Computed values

At the DFT-HSE06 level, the Sr_La-Vac_O complex in rhombohedral LaAlO3 (remark: a level of Sr_La–v_O may be missing) shows a net magnetic moment of the defect with charge +2 of 1 μ_B.